Simulation summary

HSE06 gives BiTeO<sub>3</sub>I [P2<sub>1</sub>/c] a computed energy band gap of 3.3 eV.
r2SCAN predicts that NiAs-type CoSb has a computed energy band gap of 0.0 eV.
HSE06 gives CdLaCsSe<sub>3</sub> [Cmcm] a computed energy band gap of 3.0 eV.
G0W0 with spin-orbit coupling gives Sr2Bi2S5 [P-3m1] a computed energy band gap of 1.3 eV.